Calculated properties

- Sr4MgO5 (I4/mmm, no. 139): DFT-r2SCAN ΔH_f -2.8 eV per atom
- In2GaSb3 (P3m1, no. 156): PET-MAD-S 1.6+D3(BJ) (machine-learned potential) ΔH_f -0.2 eV per atom